Relaxed structures from a DFT study of the reaction Al(N(CH3)2)3* → Al(N(CH3)2)2* + N(CH3)2* on Al/Ni-terminated NiAl(110) precovered with 4.3 N(CH3)2 per nm²

They can include metastable forms and reference structures, such as a clean host or a free molecule. Learned potentials proposed many of the starting structures, and made any amorphous part.

A slab (Al56C14H42N7Ni56), relaxed in rev-vdW-DF2 with the first 56 atoms held:
175
Lattice="14.112 0 0 -4.704 11.6418 0 0 0 25" pbc="T T F"
Ni 0 0 6
Ni 7.056 0 6
Al 4.704 0.832 6
Al 11.76 0.832 6
Ni 2.352 1.663 6
Ni 9.408 1.663 6
Al 0 2.495 6
Al 7.056 2.495 6
Ni 4.704 3.326 6
Ni 11.76 3.326 6
Al 2.352 4.158 6
Al 9.408 4.158 6
Ni 0 4.989 6
Ni 7.056 4.989 6
Al -2.352 5.821 6
Al 4.704 5.821 6
Ni 2.352 6.652 6
Ni 9.408 6.652 6
Al 0 7.484 6
Al 7.056 7.484 6
Ni -2.352 8.316 6
Ni 4.704 8.316 6
Al 2.352 9.147 6
Al 9.408 9.147 6
Ni 0 9.979 6
Ni 7.056 9.979 6
Al -2.352 10.81 6
Al 4.704 10.81 6
Ni 3.528 0 8.037
Ni 10.584 0 8.037
Al 1.176 0.832 8.037
Al 8.232 0.832 8.037
Ni 5.88 1.663 8.037
Ni 12.936 1.663 8.037
Al 3.528 2.495 8.037
Al 10.584 2.495 8.037
Ni 1.176 3.326 8.037
Ni 8.232 3.326 8.037
Al -1.176 4.158 8.037
Al 5.88 4.158 8.037
Ni 3.528 4.989 8.037
Ni 10.584 4.989 8.037
Al 1.176 5.821 8.037
Al 8.232 5.821 8.037
Ni -1.176 6.652 8.037
Ni 5.88 6.652 8.037
Al 3.528 7.484 8.037
Al 10.584 7.484 8.037
Ni 1.176 8.316 8.037
Ni 8.232 8.316 8.037
Al -1.176 9.147 8.037
Al 5.88 9.147 8.037
Ni -3.528 9.979 8.037
Ni 3.528 9.979 8.037
Al 1.176 10.81 8.037
Al 8.232 10.81 8.037
Al 11.777 0.828 10.037
Al 4.72 0.859 10.002
Ni 2.354 1.663 9.992
Al 0.013 2.487 10.035
Al 7.056 2.489 10.02
Ni 11.781 3.297 10.005
Al 9.399 4.136 10.024
Al 2.348 4.157 10.041
Ni 0.014 4.992 10.039
Ni 7.043 4.985 10.016
Al -2.347 5.812 10.034
Al 4.684 5.826 10.035
Ni 2.344 6.654 10.032
Al 7.052 7.482 10.049
Al 2.34 9.14 10.03
Ni 7.073 9.968 10.024
Al 4.707 10.809 10.036
Ni 7.033 0.006 10.053
Ni 9.408 1.65 10.129
Ni 4.727 3.365 10.05
Ni 9.392 6.638 10.122
Al 0.01 7.489 10.054
Ni -2.323 8.304 10.143
Ni 4.695 8.31 10.132
Al 9.446 9.138 10.09
Ni 0.012 10.009 10.136
Al -2.361 10.781 10.104
Ni 9.392 11.585 10.102
Ni 3.622 0.111 11.883
Ni 12.959 1.645 11.937
Ni 5.882 1.705 11.921
Ni 8.085 3.442 11.896
Ni 10.65 4.809 11.867
Ni 3.518 5.006 11.941
Ni 5.951 6.465 11.898
Ni -1.178 6.628 11.943
Ni 8.127 8.465 11.929
Ni 3.423 10.082 11.873
Ni 6.023 11.483 11.89
Ni 1.18 3.348 11.964
Ni 1.208 8.338 11.963
Al 1.212 0.856 12.062
Al 3.507 2.518 12.099
Ni -3.52 9.88 12.124
Al 8.244 0.887 12.247
Al -1.146 4.122 12.174
Al 1.189 5.852 12.213
Al 10.521 7.36 12.231
Al 10.576 2.379 12.278
Al 8.299 5.838 12.261
Al 3.538 7.503 12.297
Al 5.78 9.074 12.282
Al -1.1 9.17 12.274
Al 1.176 10.876 12.645
Al 5.765 4.082 12.728
Al 8.334 10.883 12.752
N 9.38 1.625 13.768
N 9.422 6.596 13.819
N 4.721 8.274 13.814
N -2.152 9.465 13.862
H 8.334 3.453 14.017
H 6.035 6.615 14.032
H 7.997 8.154 13.979
H 5.735 11.457 14.117
H -1.956 11.571 14.124
H 10.582 4.848 14.175
H -2.06 7.368 14.229
H 3.451 9.936 14.244
N 1.061 10.951 14.508
H 0.12 1.276 14.564
H 5.685 1.416 14.552
C 8.701 2.605 14.626
H 3.582 3.186 14.578
N 5.522 4.049 14.591
C 5.348 7.232 14.638
C 8.706 7.595 14.626
N 8.347 11.156 14.614
C 9.983 0.644 14.682
C 10.081 5.651 14.743
C -2.214 10.668 14.702
C -2.103 8.322 14.784
C 4.013 9.144 14.765
H 1.114 8.879 14.893
H 7.838 2.151 15.134
H 7.349 4.974 15.081
H 4.582 6.561 15.063
H 9.376 8.335 15.081
H 7.033 9.581 15.112
H -3.231 10.786 15.106
C 5.657 0.553 15.235
C 13.611 0.689 15.257
H 10.769 1.123 15.289
C 4.294 3.675 15.262
H 9.215 0.233 15.361
H 9.399 3 15.386
H 9.339 5.198 15.42
H 10.838 6.148 15.37
H 8.12 7.109 15.426
H -1.186 8.362 15.396
H 3.306 8.538 15.351
C 1.063 9.841 15.429
H 5.92 7.686 15.467
H -2.959 8.316 15.477
H 4.725 9.609 15.469
H -1.511 10.596 15.547
H 12.821 1.376 15.632
C 6.464 4.542 15.567
C 7.635 10.365 15.592
H 3.766 4.555 15.689
H 4.713 0.608 15.819
H 6.483 0.663 15.973
H 0.12 0.415 16.136
H 4.491 2.977 16.101
H 0.157 9.837 16.068
H 1.915 9.902 16.138
H 6.021 5.329 16.213
H 6.943 10.985 16.2
H 6.806 3.741 16.258
H 8.321 9.878 16.318
